Simulation summary

According to HISS, ordered Zr<sub>0.5</sub>Ti<sub>0.5</sub>Si<sub>0.75</sub>Ge<sub>0.25</sub>Te [Fmm2, No. 42] (remark: doubtful: it relaxed to a cell whose proportions differ from the given one's by over 8%) has a density of states within about 0.4 eV of the Fermi level of 0.196 states/eV per atom and an energy of mixing from ZrTiGe2Te2 and ZrTiSi2Te2 in the P4mm structure of -0.452 meV/atom. According to LDA (VWN), the (10-10) surface of VMoP2 [P-3m1] (10.9 Å film) (remark: doubtful: it includes the strain energy of another functional's geometry) has a surface energy of 2.07 J/m2. According to DD-RSH-CAM, As substituting for Se (next to 3 Bi) in Ba2 Bi2 Se5 [P-3m1, No. 164] (1 in every 20 substituted) (remark: doubtful) has a calculated widest gap near the Fermi level of 0.539 eV. According to GW (G0W0@r2SCAN), Ag2 Sr1 Te2 [I4/mmm, No. 139] has a calculated widest gap near the Fermi level of 1.019 eV and a calculated gap between filled and empty levels of 1.019 eV. According to revTPSS, SnGe2C3Si2 [P1] (remark: doubtful: it includes the strain energy of another functional's geometry) has an energy of formation of 0.31 eV/atom. At the PBEsol+D3(BJ) level, the (010) surface of Ga3PAs2 [Cc] (5.9 Å film) shows an electron affinity of 4.89 eV. According to LDA (VWN), TiNb2Mo5 [I4/mmm] (remark: doubtful: it includes the strain energy of another functional's geometry) has an energy of mixing from Ti3Mo5 and Nb3Mo5 in the Im-3m structure of -5.628 meV/atom. At the GFN1-xTB (tight binding) level, ordered PbS<sub>0.25</sub>Te<sub>0.25</sub>Se<sub>0.5</sub> [P2<sub>1</sub>/m, No. 11] shows a transverse speed of sound in a polycrystal of 2.183 km/s and an elastic Debye temperature of 244.9 K. According to r2SCAN+rVV10+SOC, ordered Zr<sub>0.5</sub>Ti<sub>0.5</sub>Te<sub>2</sub> [P2/m, No. 10] has a density of states within about 0.4 eV of the Fermi level of 0.404 states/eV per atom. At the HSE06 level, Ge substituting for In (next to 12 Cu, 1 In and 3 Mg) in MgCu8In3 [Cm] (1 in 9) shows a density of states within about 0.4 eV of the Fermi level of 0.275 states/eV per atom. According to BEEF-vdW, Mn2SnS6 [C2/m] has a largest spin moment on one atom of 3.001 μB. At the HSE06 level, Lu substituting for Ba in Ba3 Ni1 O4 [R-3c, No. 167] (1 in every 12 substituted) (remark: doubtful) shows a calculated widest gap near the Fermi level of 2.300 eV. According to rVV10, a freestanding sheet of H3 Hg1 P1 [P2<sub>1</sub>/m, No. 11] (layer count 2) has a share of 589 nm light that the free film absorbs of 0.000 % and a share of 193 nm light that the free film absorbs of 9.211 %. According to r2SCAN+D3(BJ)-ATM, the (010) surface of SrCuInSe3 [P21/m] (4.0 Å film) has a calculated smallest direct gap of 1.905 eV. According to HSE06, the Nb1 O5 V1(100) surface [P4/nmm, No. 129] (t<sub>film</sub> = 6.8 Å) has a surface energy of 0.52 J/m2. At the r²SCAN level, Mg substituting for Na in Cr1 Li2 Na1 O4 [I-42m, No. 121] (1 in every 4 substituted) (remark: doubtful) shows a substitution energy of -1.13 eV.